DFT results

[TASK] V_Ga near the interface of SiO2 on the polar faces of GaN, GaN (0001) Ga-face against SiO2, interface 1, 6.0 Å into GaN, site bonded to 4 N (remark: one site in one model; one charge is only metastable; the defect moves or rebonds away from this site; the same calculation in HSE06 missed its lab check): thermodynamic charge-state transition energy (+1/0) from the valence band top of GaN = -0.66 eV
[TASK] O-on-N substitution close to the Al2O3/GaN(0001) heterointerface, 0.9 Å inside GaN from interface 1, Al2O3/GaN on the (0001) Ga face (remark: one site in one model; the same calculation in HSE06 missed its lab check): thermodynamic charge-state transition energy (+1/-1) from the valence band top of GaN = 2.92 eV
[r2SCAN] a Ga vacancy near the interface of pseudomorphic Al0.5Ga0.5N on GaN(0001), 6.2 Å into the GaN from interface 1, the Ga face, (0001), of GaN against Al0.5Ga0.5N, at a site bonded to 4 N (remark: one site in one model; a metastable level in HSE06; a broken-symmetry spin state; the same calculation in HSE06 missed its lab check): thermodynamic charge-state transition energy (+1/0) from the valence band top of GaN = 0.05 eV
[HSE06] interstitial H at the interfaces of Si3N4 on both polar surfaces of GaN, 2.5 Å into GaN from interface 2, N face (000-1) of GaN against Si3N4, bonded to 1 N at charge +1 and to 2 Ga at charge -1 (remark: one site in one model; this method missed its lab check): thermodynamic charge-state transition energy (+1/-1) from the valence band top of GaN = 3.08 eV, EC − Et (+1/-1, GaN) = 0.13 eV, defect level (+1/-1) above EV of a-Si3N4 = 2.82 eV, EC − Et (+1/-1, a-Si3N4) = 1.63 eV
[r2SCAN] nitrogen vacancy (V_N) in the vicinity of the Al2SiO5/GaN(0001) interface, 0.8 Å into GaN from interface 2, N-face GaN (000-1) / Al2SiO5, mixed 3 Ga, 1 Si coordination (remark: one site in one model; one charge is only metastable; the same calculation in HSE06 missed its lab check): thermodynamic charge-state transition energy (-1/-2) from the valence band top of GaN = 3.49 eV